DFT results

compound  system  method  remark  result
low-density amorphous InGaZnO$_4$ (5.24 g/cm³)  O atom (neighbours Ga at 1.79 Å (which has 4 O), Ga at 1.87 Å (5 O), Zn at 1.91 Å (4 O)), undefected host, quenched structure no. 3, broadening width 1 eV, energies corrected to reproduce the experimental peak in ZnO  LAK with a full core hole on r2SCAN geometries  such values missed their lab check; a learned potential made the glass  O K-edge absorption onset at a cross section of 0.25 Mb 532.80 eV; spectral centroid E$_c$ of the oxygen K-edge absorption in the range 528 to 548 eV 538.92 eV; O K-edge XAS peak position (1st of 3 peaks) 535.4 eV; O K-edge photoabsorption peak location (no. 2 of 3) 537.8 eV; O K-edge XANES peak position (peak 3 of 3) 542.7 eV
ionizing collision of an electron with a free SeO molecule yielding Se + O⁺ + 2e  -  PBE0-D3(BJ)//ωB97X-D3(BJ)  not checked against measurements  thermochemical reaction threshold ΔE(0 K) 18.21 eV
clean (0001)-oriented α-Al$_2$O$_3$ slab  etch step *Al + *OH + HF(g) → *Al-F + H2O(g) (HF turning OH into H2O; once the site has reacted with 1 HF), periodic surface cell, 1.37 nm² in area  r2SCAN+rVV10  the saddle covers only a later part of the step  ΔZPE of activation from the adsorbed state -0.12 eV; zero-point energy correction to the transition-state energy, relative to the separated reactants -0.03 eV
a-SiO$_2$ with an OH site density of 4.1 sites/nm²  reaction [C5H13O2Si]* + Ru(chd)(CO)3 → [C5H13O2Si]Ru(chd)(CO)2* + CO (Ru(chd)(CO)3 = tricarbonyl(1,3-cyclohexadiene)ruthenium) at a full inhibitor layer of trimethoxy(propyl)silane (bound by Si(nPr)(OMe)3 + H* → SiC5H13O2* + CH4O; 2.8 per nm²), less one molecule per cell,, 1.45 nm² of surface per supercell  HSE06-D3(BJ)//r2SCAN+rVV10  not checked against measurements; one patch of a glass that a learned potential made; the separated products may be too high; the slab has a lower form  reaction energy from the separated reactants to the separated products 0.94 eV